{"formula": "In3GaN4", "sg": "Pm, no. 6", "xc": "r2SCAN", "mean atomic volume [Å³ per atom]": 14.5}